DFT results

- TiPt3Si3Ge (space group Pm, #6): DFT (PBEsol) formation energy -0.6 eV per atom
- Sb2Se2Te (space group R3m, #160), two-dimensional crystal, 1-layer: r2SCAN+D4 (remark: doubtful: it includes the strain energy of another functional's geometry) formation energy -0.2 eV per atom
- Ga5AlAs6 (space group Cm, #8): SevenNet-0 (machine-learned potential) formation energy -0.4 eV per atom
- WMoAl10 (space group P312): PET-OMat-S (machine-learned potential) formation energy -0.2 eV per atom
- Hg3Zn3Se5Te (space group P3m1, #156): DFT (PBE) formation energy -0.4 eV per atom
- HfZrS2TeSe (space group C2): DFT (PBE) (remark: doubtful: it includes the strain energy of another functional's geometry) formation energy -1.0 eV per atom
- Cu3AgIn3Sn (space group Pmm2): PET-OMat-S (machine-learned potential) formation energy 0.0 eV per atom
- CrCl3, two-dimensional crystal: SCAN (remark: doubtful: it includes the strain energy of another functional's geometry) formation energy -1.5 eV per atom